crystal; space group; theory; average of the 6 shortest interatomic distances from the Be site [angstrom]
Sn3Pb2BeTe6; C2/m; r2SCAN; 2.928